compound, space group, case, experimental value, functional, remark, result
Hf6CN5, P-3m1, -, -, r2SCAN, -, DOS near EF (about ±0.4 eV) 0.264 states/eV per atom
Ni7Al2Sn2, P-6m2, -, -, revTPSS, -, DOS near EF (about ±0.4 eV) 0.594 states/eV per atom
Mn2FeTe3, R-3c, pressurized to 8 GPa, -, revPBE, -, DOS near EF (about ±0.4 eV) 0.971 states/eV per atom; spin polarization near the Fermi level -21.70 %; maximum local spin moment 1.504 μ_B
Mg2HgIn2Pb, Pm, -, -, LDA, -, DOS near EF (about ±0.4 eV) 0.394 states/eV per atom
YAl2P, P6222, -, -, LDA, -, DOS near EF (about ±0.4 eV) 0.542 states/eV per atom
SnGe5C2, P3m1, -, -, LDA, -, DOS near EF (about ±0.4 eV) 0.182 states/eV per atom
RuCo3Si8, R-3m, -, -, PBEsol, -, DOS near EF (about ±0.4 eV) 0.353 states/eV per atom
PbInO3, Pm-3m, -, -, rSCAN, doubtful, DOS near EF (about ±0.4 eV) 0.704 states/eV per atom
Ta6NbC7, R-3m, -, -, LAK, -, DOS near EF (about ±0.4 eV) 0.303 states/eV per atom
MnS2, Pa-3, (111)-layered antiferromagnetic order, "MnS2 (pyrite, Pa-3): ordered moment 5 μB (for Mn)", LDA, -, DOS near EF (about ±0.4 eV) 0.844 states/eV per atom; maximum local spin moment 1.198 μ_B; energy difference ΔE with respect to the ferromagnetically initialised state 34.12 meV per Mn atom
TaNbMo2S8, Pm, -3.6% uniaxial strain along [010], -, rVV10, -, DOS near EF (about ±0.4 eV) 0.523 states/eV per atom; E_strain 15.36 meV/atom; axial stress under uniaxial loading (tensile positive) -7.283 GPa
Ta2Nb2ZrMoN6, P-6, -, -, TPSS, -, DOS near EF (about ±0.4 eV) 0.136 states/eV per atom
Zr2Ni2ZnGe, Amm2, uniaxial strain ε = +1% along [010], -, PBE, -, DOS near EF (about ±0.4 eV) 0.979 states/eV per atom; spin polarization near the Fermi level 8.49 %; maximum local spin moment 0.336 μ_B; E_strain 0.812 meV/atom; axial stress under uniaxial loading (tensile positive) 1.722 GPa
VWO5, Pmm2, -, -, r2SCAN, -, DOS near EF (about ±0.4 eV) 0.188 states/eV per atom; spin polarization near the Fermi level 31.77 %; maximum local spin moment 0.639 μ_B
Si7C, C2/m, -, -, PBEsol, -, DOS near EF (about ±0.4 eV) 0.103 states/eV per atom
WCo2Al, Fm-3m, (001)-layered antiferromagnetic order, -, SCAN, -, DOS near EF (about ±0.4 eV) 0.538 states/eV per atom; maximum local spin moment 1.188 μ_B